## beta-Si3N4, neutral vacancy on the N sublattice (V_N) (site 1 of 2), 28-atom supercell
PBE results
total spin magnetic moment of the cell: 1 μB
largest local spin magnetic moment μ_spin: 0.051 μB

## PbSn4Te5 (I4/mmm, no. 139), Sb incorporated on the Sn sublattice (Sb_Sn) (site 2 of 2), doped with 12.5% antimony
LDA results
remark: doubtful
total spin magnetic moment of the cell: 0.259 μB
largest local spin magnetic moment μ_spin: 0.173 μB

## Ga5Al3N8 (P3m1, no. 156), neutral vacancy on the Ga sublattice (V_Ga) (site 5 of 5), 48-atom supercell
r2SCAN results
total spin magnetic moment of the cell: 3 μB
largest local spin magnetic moment μ_spin: 0.581 μB

## InGa2AlO6 (R3, no. 146), neutral vacancy on the In sublattice (V_In), 40-atom supercell
PBEsol results
remark: doubtful
total spin magnetic moment of the cell: 2.999 μB
largest local spin magnetic moment μ_spin: 0.390 μB

## NaSr2LaTi4O12 (P-42m, no. 111), neutral vacancy on the Ti sublattice (V_Ti), 40-atom supercell
PBEsol+U results
total spin magnetic moment of the cell: 3.998 μB
largest local spin magnetic moment μ_spin: 0.417 μB

## LuAsO4 (I41/amd), neutral Lu vacancy, 48-atom cell
r2SCAN results
total spin magnetic moment of the cell: 3 μB
largest local spin magnetic moment μ_spin: 0.251 μB

## Zn4SeTe3 (P-4m2, no. 115), neutral vacancy on the Zn sublattice (V_Zn) (next to 4 Te), 32-atom supercell
LDA results
remark: doubtful
total spin magnetic moment of the cell: 0.001 μB

## ScAlO3 (R3c, no. 161), neutral vacancy on the Al sublattice (V_Al), 40-atom supercell
PBEsol results
total spin magnetic moment of the cell: 2.999 μB
largest local spin magnetic moment μ_spin: 0.344 μB